Computed values

According to r2SCAN meta-GGA, a (010) slab of Ga4N2PAs in Cm, monoclinic (thickness t = 8.8 Å) has a mean nearest-neighbour distance of 2.030 Å, a slab thickness between the outermost nuclei of 8.316 Å and a shortest interatomic distance d_min of 1.852 Å. At the HISS+SOC level, a (11-20) slab of Ba2AuP in R3m, rhombohedral (thickness t = 4.6 Å) shows an ionization potential (IP) of 3.44 eV. At the r2SCAN meta-GGA level, a Ta dopant on a Nb site (4-fold site) in SrNb5O8 in P4/m, tetragonal (1/10 substitution) shows an average DOS within approximately ±0.4 eV of the Fermi level of 0.168 states/eV per atom. According to HSE06 hybrid DFT, a neutral Rb interstitial in rubidium silanide in P21/m, monoclinic (30-site supercell) has a calculated largest energy gap near the Fermi level of 2.672 eV and a calculated occupied-unoccupied gap of 0.000 eV. At the r2SCAN meta-GGA level, the (110) surface of Cu2SnS2Se in Cmc21 (11.6 Å film) shows a surface energy of 0.44 J/m². At the DFT (PBEsol) level, a (11-20) slab of Co3Zn in R-3m, rhombohedral (thickness t = 5.0 Å) shows a surface energy of 2.33 J/m². According to DFT (PBEsol), a (110) film of TaNiGa (roughly 12 angstroms thick) has an average DOS within approximately ±0.2 eV of the Fermi level of 0.621 states/eV per atom. According to HSE06 hybrid DFT, a Ta dopant on a Nb site in NbSn5 in Pmma, orthorhombic (1/4 substitution) has an average DOS within approximately ±0.4 eV of the Fermi level of 0.370 states/eV per atom. At the B1WC level, a Se dopant on a S site (site 1 of 3) in AgCu2PS4 in Pmn21, orthorhombic (1/16 substitution) shows a calculated largest energy gap near the Fermi level of 2.206 eV and a calculated occupied-unoccupied gap of 2.206 eV. According to HSE06 hybrid DFT, a (11-20) slab of MgHf2C in R-3m, rhombohedral (thickness t = 4.9 Å) has a calculated electronic band gap of 0.00 eV. According to r2SCAN+D3(BJ), a Sb dopant on a Te site (site 1 of 4) in PtSTe in Pm, monoclinic (1/8 substitution) has an average DOS within approximately ±0.4 eV of the Fermi level of 0.246 states/eV per atom. According to PET-OMat-S (machine-learned potential), the (10-10) surface of MnAl5 in P6322 (12.4 Å film) has a surface energy of 1.38 J/m². At the HSE06 hybrid DFT level, a Sn dopant on a Ga site (next to 8 Ga and 4 Mg) in MgGa6Al in P4/mmm, tetragonal (16.7% Sn-doped) shows an average DOS within approximately ±0.4 eV of the Fermi level of 0.349 states/eV per atom. At the MACE-MPA-0 (machine-learned potential) level, CoAsP in P21/c, monoclinic shows a bulk modulus B_0 of 162 GPa. At the HSE06 hybrid DFT level, the (010) surface of Y6Au5Sn in Cmmm (15.2 Å film) shows an average DOS within approximately ±0.2 eV of the Fermi level of 0.450 states/eV per atom. At the vdW-DF-cx level, Sr3Mg2Cd2La in I4mm, tetragonal (remark: doubtful: it includes the strain energy of another functional's geometry) shows an energy relative to the composition-weighted average of Sr3Mg4La and Sr3Cd4La in their P4/mmm forms of 12.09 meV/atom.